Computed values

tetragonal MgSe2Zn (P-4m2), Ge replacing Se (Ge_Se), chemically ordered alloy; r2SCAN+rVV10 (remark: this charge state isn't settled); QTAIM charge of the Ge atom with the defect in the +4 charge state 0.57 e; QTAIM charge of the Ge atom with the defect in the +2 charge state 0.31 e; QTAIM charge of the Ge atom with the defect in the +1 charge state -0.58 e; QTAIM charge of the Ge atom with the defect in the 0 charge state -0.84 e; QTAIM charge of the Ge atom with the defect in the -1 charge state -1.19 e
cubic S3SeZn4 (P-43m), Ge replacing Se (Ge_Se), chemically ordered alloy; r²SCAN (remark: this charge state isn't settled); QTAIM charge of the Ge atom with the defect in the +4 charge state 0.83 e; QTAIM charge of the Ge atom with the defect in the +1 charge state -0.15 e; QTAIM charge of the Ge atom with the defect in the 0 charge state -0.34 e; QTAIM charge of the Ge atom with the defect in the -1 charge state -0.49 e; QTAIM charge of the Ge atom with the defect in the -2 charge state -0.57 e